DFT results

| Formula | Space group | System | Method | Valence band maximum below the vacuum level [eV] |
|---|---|---|---|---|
| Sr4PtZr3O12 | P-1 | (010) surface, ending in O over O and Sr2PtZrO2, from the bulk band edges | r2SCAN | 5.51 |
| Sr4Hf3O10 | I4/mmm | (001)-oriented surface, outermost layer O, subsurface Sr, from the bulk band edges | r2SCAN | 4.75 |